DFT results

Within r²SCAN, Ti6Co5Cu (001) (Immm) (12.5-Å-thick slab) (remark: doubtful) is found to have a density of states within about 0.2 eV of the Fermi level of 0.649 states/eV per atom, a spin polarisation near the Fermi level of 18.26 % and a largest spin moment on one atom of 1.421 μB.